Computed values

antipolar Pbca-Hf$_{0.75}$Zr$_{0.25}$O$_2$ with 6.25% of the host cations replaced by magnesium and 3.12% of the oxygen sites left vacant to compensate, 0 GPa, Hf$_{23}$Zr$_7$Mg$_2$O$_{62}$ quasirandom supercell, single configuration / DFT (PBEsol) (remark: not checked against measurements) / relative energy with respect to the ferroelectric Pca2_1 phase: -13.8 meV per formula unit
strontium and tantalum co-doped tetragonal-phase ZrO$_2$ (P42/nmc), at 6.25% and 12.5% of cation sites, respectively, 0 GPa, Zr$_{26}$Ta$_4$Sr$_2$O$_{64}$ quasirandom supercell, single configuration / DFT (PBEsol) (remark: the same calculation in r2SCAN+rVV10 missed its lab check; the tetragonal cell is distorted, and is tetragonal only on average) / relative energy with respect to the ferroelectric Pca2_1 phase: 10.3 meV per formula unit
monoclinic (P21/c) Hf0.75Zr0.25O2 with Ti on 3.12% of the cation sites, stress-free, one quasi-random Hf23Zr8TiO64 cell / HSE06 on r²SCAN+rVV10 geometries (remark: not checked against measurements) / relative energy with respect to the ferroelectric Pca2_1 phase: -69.4 meV per formula unit
HfO$_2$ (tetragonal, P42/nmc) with [La] = 12.5% of cation sites, compensating [V_O] = 3.12% of O sites and the dopants filling consecutive cation planes normal to the FE-phase b axis one by one, relaxed lattice, Hf$_{28}$La$_4$O$_{62}$ simulation cell / r2SCAN meta-GGA (remark: the same calculation in r2SCAN+rVV10 missed its lab check; the tetragonal cell is distorted, and is tetragonal only on average) / relative energy with respect to the ferroelectric Pca2_1 phase: -6.4 meV per formula unit
antipolar orthorhombic HfO$_2$ (space group Pbca) doped with Y on 6.25% of cation sites and compensating vacancies on 1.56% of O sites, dopants filling successive adjacent cation planes stacked along the polar-phase c axis, relaxed lattice, Hf$_{30}$Y$_2$O$_{63}$ simulation cell / DFT-LDA (remark: not checked against measurements) / relative energy with respect to the ferroelectric Pca2_1 phase: -17.2 meV per formula unit
tetragonal (P42/nmc) Hf$_{0.5}$Zr$_{0.5}$O$_2$:Ta,N with Ta at a cation-site fraction of 12.5% and N at an anion-site fraction of 6.25%, 0 GPa, Hf$_{14}$Zr$_{14}$Ta$_4$O$_{60}$N$_4$ quasirandom supercell, single configuration / DFT-LDA (remark: the same calculation in r2SCAN+rVV10 missed its lab check) / relative energy with respect to the ferroelectric Pca2_1 phase: 50.5 meV per formula unit
tetragonal (P42/nmc) Hf0.25Zr0.75O2 with Ti on 6.25% of the cation sites, stress-free, one quasi-random Zr23Hf7Ti2O64 cell / DFT (PBEsol) (remark: the same calculation in r2SCAN+rVV10 missed its lab check) / relative energy with respect to the ferroelectric Pca2_1 phase: 29.5 meV per formula unit